Within HSE06@PBE, GeBi2Sb2Te7 (space group P3m1) (remark: doubtful: the step to a band edge, which was taken from another method's bands, may not hold here) is found to have a theoretical band gap of 0.47 eV.